Computed values

formula, symmetry, functional, remark, result
TiNb2Ga3, Cmmm, r2SCAN+D3(BJ), -, formation energy -0.42 eV/atom
Ru2B3, P63/mmc, hybrid DFT (HSE06), -, calculated band gap 0.00 eV
In3Al2N3Sb2, Imm2, PET-OMat-S (machine-learned potential), -, formation energy -0.01 eV/atom
UAu2Sn, R-3m, hybrid DFT (HSE06), doubtful: it includes the strain energy of another functional's geometry, formation energy -0.55 eV/atom